Simulation summary

Pd5CuSn2 (Pbam), neutral Pd vacancy (site 2 of 3), 32-atom cell | r²SCAN | density of states N(E) averaged over approximately EF ± 0.4 eV 0.353 states/eV per atom
AlHf₂MgNi₄ (10-10) surface (P-3m1), 7.1 Å film | LDA | electron work function 3.78 eV
Al₂Ga₂InSb₅ (010) surface (Cm), 8.8 Å film | PBEsol | γ_surf 0.54 J/m2
Sn5Ge2Si9 (P1), As substituting for Ge (next to 1 Ge, 1 Si and 2 Sn), 1 in 4 | PBEsol | calculated energy gap between occupied and unoccupied states 0.000 eV
Co₂Cu₂Ni₃ (100) surface (I4mm), 6.1 Å film | PBEsol | magnetic moment per atom 0.80 μB/atom
In3SbTe6 (P21/m), Pb substituting for Sb, 1 in 4 | LDA | substitution energy -0.52 eV
SnTe₄Zr (P2/m) | r²SCAN+D3(BJ)-ATM | mean atomic volume 32.6 Å^3/atom
B₄Ir₃Rh₃Sc₂ (P2/m), Ru-for-Ir substitution (Ru_Ir) (site 1 of 2), 1 in 6 | PBEsol (remark: doubtful) | net spin magnetic moment per cell 0.727 μ_B
Ba₃Pt₇Sn₂ (C2/m), neutral Pt monovacancy (V_Pt) (6-fold site), 36-atom cell | PBEsol | density of states N(E) averaged over approximately EF ± 0.4 eV 0.426 states/eV per atom
La₈S₃Sb₅ (R-3m) | MS1 | enthalpy of formation -1.65 eV per atom
AcCuTeO6 (P312), (11-20) surface, 10.4 Å film | HISS | IP 7.93 eV
Ir₃Si, (101) thin film, about 11 Å thick, with Pt for the outermost Ir | PBEsol (remark: doubtful: the average over energy may be far from the value at the Fermi level itself, and can even change the other way) | density of states N(E) averaged over approximately EF ± 0.2 eV 0.813 states/eV per atom
Ba₂O₁₈Ru₇ (P-1) | r²SCAN+rVV10 (remark: doubtful: it includes the strain energy of another functional's geometry) | enthalpy of formation -1.53 eV per atom
LiH3O2 (C2/m), neutral H vacancy (site 1 of 2), 48-atom cell, from the pure elements | r²SCAN+D3(BJ) | formation energy E_f 3.11 eV
GeNTa₃ (Cmcm), neutral Ta monovacancy (V_Ta) (17-fold site), 30-atom cell, from the pure elements | r²SCAN | formation energy E_f 1.69 eV
B2 TiRu (Pm-3m), Fe substituting for Ru, 1 in 16 | r²SCAN+rVV10 | substitution energy 1.31 eV
Nb₂S₄Se₂W (Cm) | PET-MAD-S 1.6 (machine-learned potential) (remark: doubtful: it includes the strain energy of another functional's geometry) | E_mix (ref. Nb₂WSe₆ and Nb₂WS₆, both C2/m) -0.664 meV per atom
PbSi5Ge6 (P3m1) | r²SCAN | lattice parameter a 3.976 Å | cell length c 19.97 Å
Sn5SSe4 (C2/m), (100) surface, 6.0 Å film | MS-PBEl | IP 4.80 eV
CoMn₄Te₆ (R-3) | PBEsol | density of states N(E) averaged over approximately EF ± 0.4 eV 0.903 states/eV per atom | spin polarisation in the vicinity of the Fermi level -28.05 % | shear modulus (VRH average) 35.23 GPa | VRH Young's modulus 86.18 GPa | elastic constant C11 99.95 GPa | elastic constant C12 37.33 GPa
CrMg₁₁O₃₆Si₁₂ (Imm2) | PBEsol+DMFT | largest local d moment surviving at long times in the paramagnet 3.878 μ_B | largest instantaneous d-shell magnetic moment 3.922 μ_B
Al₃IrLa (I4mm) | HISS | density of states N(E) averaged over approximately EF ± 0.4 eV 0.474 states/eV per atom
wurtzite ZnO (P63mc) | r²SCAN | lattice parameter a 3.235 Å | cell length c 5.212 Å; vs expt.: a = 3.25, c = 5.204 Å (bulk)
Hf₃Pt₃Ti₂ (P6₃/mcm), neutral Pt monovacancy (V_Pt), 32-atom cell, from the pure elements | r²SCAN | formation energy E_f 4.78 eV